{"compound": "MgNbN2", "space_group": "P63/mmc, No. 194", "method": "r²SCAN", "net spin moment [μ_B/atom]": 0.00}
{"compound": "LiSbSe2", "space_group": "C2/c, No. 15", "method": "r2SCAN+rVV10", "net spin moment [μ_B/atom]": 0.00}
{"compound": "ZnHf2N3", "space_group": "R3m, No. 160", "system": "wavelength: 633, thickness: 10", "method": "PBEsol, for the best-conducting or the mean polarisation", "ħω_p of the lowest plasmon (most conductive polarisation or polarisation average) [eV]": 1.51, "photon energy at which the interband ε_2 reaches 1 for the best-conducting or the mean polarization [eV]": 1.85}
{"compound": "CrIrSe4", "space_group": "P2/m, No. 10", "method": "r²SCAN", "E_f [eV per atom]": -0.47}
{"compound": "Hg3SnF6", "space_group": "R-3, No. 148", "method": "rev-vdW-DF2", "volume per atom [Å³/atom]": 18.2}
{"compound": "inverse Heusler Fe2CoSi", "method": "r²SCAN", "bulk elastic modulus [GPa]": 218}
{"compound": "SrAlSn", "space_group": "P63mc, No. 186", "method": "GGA-PBEsol", "ω_ln [meV]": 9.8, "London magnetic penetration depth of the defect-free crystal [nm]": 68, "ξ_0 (clean limit) [nm]": 498, "superconducting gap variation over the Fermi surface [%]": 58, "λ⟨ω²⟩ [meV²]": 105, "B_c(0 K) [mT]": 7}
{"compound": "Zr7B10N2", "space_group": "P-6m2", "method": "r²SCAN", "volume per atom [Å³/atom]": 10.7}
{"compound": "Th2RhAu", "space_group": "P21/m, No. 11", "method": "r²SCAN", "crystal density [g/cc]": 12.68, "energy relative to the most stable decomposition products [meV atom⁻¹]": -6, "cohesion energy [eV per atom]": 6.03, "DOS at the Fermi level [per eV per atom]": 0.69}
{"compound": "Sr2MgH6", "space_group": "P-3m1, No. 164", "method": "HSE", "calculated E_gap [eV]": 3.73}
{"compound": "NaN3 (sodium azide)", "space_group": "R-3m, No. 166", "method": "r²SCAN", "high-frequency dielectric constant ε_∞ (r2SCAN)": 2.29, "lab value": "electronic permittivity 2.2"}
{"compound": "spinel zinc gallium oxide", "method": "r2SCAN+rVV10", "crystal density [g/cc]": 6.23, "energy relative to the most stable decomposition products [meV atom⁻¹]": -60, "cohesion energy [eV per atom]": 4.80, "lab value": "density 6.17 g/cm³ (spinel, single crystal)"}
{"compound": "LiScSe2", "space_group": "P3m1, No. 156", "method": "r²SCAN", "crystal density [g/cc]": 3.88, "energy relative to the most stable decomposition products [meV atom⁻¹]": 30, "cohesion energy [eV per atom]": 4.47}
{"compound": "Au3Cd", "space_group": "Pm-3m, No. 221", "method": "phonons alone in r2SCAN, at 300 K", "mean free path of conduction electrons at 300 K with the r2SCAN meta-GGA [nm]": 14.2}
{"compound": "LiYAu2", "space_group": "Fm-3m, No. 225", "method": "r²SCAN", "bandwidth of hyperbolic dispersion [eV]": 0.00, "chroma": 16, "L*": 80, "redness (a*)": -7, "CIE b*": 14, "minimum ħω_p over polarizations [eV]": 6.47}
{"compound": "KLaNb4O12", "space_group": "Amm2, No. 38", "method": "r²SCAN", "E_f [eV per atom]": -3.02}